Compound & Symmetry & System & Functional & Remark & Surface energy σ [J/m^2] \\
\hline
AlIrTa & Cmcm, #63 & (001) slab & DFT (r2SCAN) & - & 2.42 \\
Ti3N & R-3c & (10-10) surface & DFT (r2SCAN) & - & 2.48 \\
Cd$_{3}$Sb$_{2}$O$_{8}$ & C2/m, #12 & (20$\bar{1}$) slab & DFT (r2SCAN) & - & 0.89 \\
RhCsTe$_{2}$ & P6$_{3}$/mmc, #194 & (10$\bar{1}$2) slab & r2SCAN+rVV10 & - & 0.48 \\
SnInGeAs & R3m, #160 & (11$\bar{2}$0) slab & r2SCAN+rVV10 & - & 0.82 \\
GaAgOS & P2$_{1}$/c, #14 & (100) slab & DFT (r2SCAN) & - & 0.26 \\
AlPd$_{2}$ & Fm$\bar{3}$m, #225 & (331) slab & DFT (PBEsol) & - & 1.61 \\
Gd2Mn2Ni5Cu3 & Cmc21 & (001) surface & DFT (r2SCAN) & - & 1.63 \\
Pt$_{3}$Rb$_{2}$S$_{4}$ & Fmmm, #69 & (001) slab & DFT (r2SCAN) & - & 0.09 \\
NaZnSnBi & P212121 & (031) surface & DFT (r2SCAN) & - & 0.44 \\
Ir$_{3}$Ni & Pm$\bar{3}$m, #221 & (110) slab & DFT (r2SCAN) & - & 2.60 \\
WCa$_{2}$O$_{5}$ & Pna2$_{1}$, #33 & (010) slab & r2SCAN+U & - & 0.78 \\
SnCdKRb & Pmmn, #59 & (010) slab & DFT (r2SCAN) & - & 0.22 \\
SnMnN$_{2}$ & Pna2$_{1}$, #33 & (110) slab & DFT (r2SCAN) & - & 1.21 \\
BaAlGe & P-6m2 & (10-11) surface & DFT (r2SCAN) & - & 0.59 \\
Be$_{3}$Pd$_{2}$Zr & P6/mmm, #191 & (30$\bar{3}$1) slab & r2SCAN+rVV10 & - & 2.28 \\
Ni$_{6}$SiO$_{8}$ & Fm$\bar{3}$m, #225 & (210) slab & DFT (r2SCAN) & - & 1.61 \\
AlGa$_{3}$As$_{4}$ & P3m1, #156 & (10$\bar{1}$0) slab & r2SCAN+rVV10 & - & 0.78 \\
PbBrF (lead fluorobromide) & Pnma, #62 & (001) slab & DFT (r2SCAN) & - & 0.25 \\
Sn$_{2}$Ga$_{8}$O$_{15}$ & C2/c, #15 & (100) slab & DFT (r2SCAN) & perhaps lowered by a distortion & 0.21 \\
Cu$_{3}$Ge$_{18}$O$_{32}$ & Pm, #6 & (001) slab & DFT (r2SCAN) & - & 0.09 \\
BaPt3Zn2 & Cmmm & (110) surface & r2SCAN+rVV10 & - & 1.37 \\
MgIn & P4/mmm & (101) surface & DFT (r2SCAN) & - & 0.52 \\
Cd2In4Sn2AsP7 & Cm & (31-1) surface & r2SCAN+rVV10 & may be polar & 0.84 \\